Computed values

Compound; Space group; Functional; Remark; Result
elpasolite K2LiAlF6; -; DFT (r2SCAN); -; compression modulus 58 GPa
Cu2CdSiSeS3(001) surface; Cm; DFT (r2SCAN); may be polar; E_surf 0.99 J m-2
Ba2CaP2; P2_1/c; r²SCAN+rVV10; -; heat of formation -1.31 eV atom⁻¹
PbMgGa2N4; I-42m; DFT (r2SCAN); -; heat of formation -0.29 eV atom⁻¹
CaSb2F8; C2; diffusion Monte Carlo on cohesion (with LDA's fixed nodes, against r²SCAN+rVV10); -; cohesive energy correction ΔE_coh from diffusion quantum Monte Carlo -0.11 eV atom⁻¹
L21 Fe2TiAl; -; DFT (r2SCAN); -; "mass density 6.26 g/cm^3; energy relative to the most stable decomposition products 40 meV atom⁻¹; DOS at the Fermi level 0.57 per eV per atom"
Mo4Fe4Si7; I4/mmm; PBEsol+DMFT at 600 K with a fixed double counting, paramagnetic; -; "gap in the paramagnetic DMFT spectral function 0.0 eV; DMFT mass enhancement 1.44; Sommerfeld parameter γ per f.u. in dynamical mean-field theory (DMFT) 53.8 mJ/(mol K²); maximum root-mean-square z component of the instantaneous local moment in DMFT 1.74 Bohr magnetons; long-time local moment from DMFT 0.44 Bohr magnetons"
MgHf2C; P6_3/mmc; DFT (r2SCAN); -; "mass density 8.98 g/cm^3; energy relative to the most stable decomposition products 44 meV atom⁻¹; cohesive energy (E_coh) 6.09 eV atom⁻¹; DOS at the Fermi level 0.53 per eV per atom"
CuPN2; I-42d; r²SCANh; -; calculated bandgap 3.00 eV
Na6TeO6 (sodium orthotellurate); P2_1/c; DFT (r2SCAN); -; calculated bandgap 3.07 eV
Tl2BaTe2; R-3m; DFT (r2SCAN); -; "shear modulus G 12 GPa; modulus of elasticity 30 GPa"
CaHgSn2As4; I-4; r²SCAN+rVV10; -; magnetization M 0.00 μ_B/atom